Calculated properties

Crystal	Space group	Method	Remark	Formation energy per atom [eV per atom]
Pb2SnS2Se	P-3m1	SevenNet-l3i5 (machine-learned potential)	-	-0.50
Fe3Co2Ni7	Pmmm	r2SCAN meta-GGA	doubtful: it includes the strain energy of another functional's geometry	-0.11
MgRhPdZn	F-43m	WC	doubtful: it includes the strain energy of another functional's geometry	-0.56
Pd4CuSn	C2/m	BEEF-vdW	doubtful: it includes the strain energy of another functional's geometry	-0.31
MgZn3S3Te	Pm	BLYP	doubtful: it includes the strain energy of another functional's geometry	-1.02
Co8FeRu5Ni2	I-42m	DFT (PBEsol)	-	0.12
Na6TeSeH2	Fm-3m	HSE06 hybrid DFT	-	-0.74
Mg3BeGe4P8	C2	DFT (PBEsol)	-	-0.25
V4ZnC2S	P-6m2	r²SCAN+D3(BJ)-ATM	-	-0.69
MnGa12	Im-3	r2SCAN meta-GGA	doubtful	0.04
CaIrGa6	P4/mmm	r2SCAN meta-GGA	-	-0.45
NaAuPbSe2	P2/c	r2SCAN meta-GGA	-	-0.70
Mg2Co3O8	C2/m	DFT (PBEsol)	-	-1.59
NbSn2Se3S3	Cm	HSE06+D3(BJ)	-	-0.64
V4Se3S5	Cm	MACE-MPA-0 (machine-learned potential)	doubtful: it includes the strain energy of another functional's geometry	-0.78
NbCoTe2	Cmce	MACE-MPA-0 (machine-learned potential)	doubtful: it includes the strain energy of another functional's geometry	-0.40
SrHOBr	P63mc	r2SCAN meta-GGA	-	-2.25
Ir6Te3S	R3	r2SCAN meta-GGA	-	0.19
HgZn2SSe2	Imm2	r²SCAN+D3(BJ)-ATM+SOC	doubtful: it includes the strain energy of another functional's geometry	-0.66
ScSbO4	P21/c	MACE-MPA-0 (machine-learned potential)	-	-2.50
LaCoPdSb2	P4/nmm	r2SCAN meta-GGA	-	-0.78
Ti5Ru4Ga	P4/mmm	DFT-LDA	doubtful: it includes the strain energy of another functional's geometry	-0.70
Sc5Pd4Al	P4/mmm	DFT (PBEsol)	-	-0.81
K2Na2CuPdS4	Cm	HSE06 hybrid DFT	doubtful: it includes the strain energy of another functional's geometry	-0.88